DFT results

Q: What does PBEsol give for Fe4Pt5Ni [P4/mmm]?
A: The density of states within about 0.2 eV of the Fermi level is 0.881 states/eV per atom, the spin polarisation near the Fermi level is -30.46 %, the shear modulus (Hill average) is 107.6 GPa, the Young's modulus (Hill average) is 280.0 GPa, the elastic constant C11 is 433.7 GPa and the elastic constant C12 is 101.0 GPa.